Simulation summary

film of CuAu<sub>3</sub>(111) on SiC<sub>2</sub>N<sub>4</sub>(111)
functional: r2SCAN+rVV10
minimum atom–atom distance between film and substrate: 1.87 Å
interface dipole: -0.11 eV

film of YF<sub>3</sub>(101) on NiAl(111)
functional: r2SCAN+rVV10
remark: this method missed its lab check
optical dielectric constant of the film along the surface normal: 2.56

6H-SiC(000-1)–ZrGa interface
functional: r2SCAN meta-GGA
areal energy density of the interface: 1.66 J/m²

C(110) (diamond type)–Rh(111) interface
functional: r2SCAN+rVV10
remark: this method failed its lab check
interface separation energy: 4.99 J/m²
interfacial work of adhesion (bounded above by 2γ of the metal): 4.99 J/m²
Young–Dupré contact angle: 30 degrees
experiment: Rh on C (graphite): work of adhesion = 3.185 J/m² (2273 K, liquid metal, carbon-free melt, non-equilibrium contact)